Calculated properties

formula, system, method, remark, result
polar o-phase (Pca21) ZrO₂ (001) film with 6 layers of metal ions and vacuum on both sides, "polarization axis c, +1.5% applied biaxial strain, 1 OH⁻ bound to the positively poled surface and as many H⁺ to the negatively poled one per 27 Å² cell", LDA on r2SCAN+rVV10 geometries, "not checked against measurements; rough, as the bare film leaves this phase", "H₂O uptake energy of the bare film, normalised to the number of charge pairs placed on its faces (negative if favourable) -1.496 eV"
polar o-phase (Pca21) Hf₀.₅Zr₀.₅O₂ (001) film with 6 layers of metal ions and vacuum on both sides, "polar axis c, Hf and Zr in alternate planes, with 1 × (O replaced by NH) on each face per 26 Å² cell, faces named by its polarization as cut", r2SCAN+rVV10, "not checked against measurements; the film left that phase as it relaxed, and what it became depends on the search; rough, as the bare film leaves this phase", "energy of reaction of the bare film with NH₃ to release H₂O, per O replaced by NH (exothermic if negative) 1.133 eV"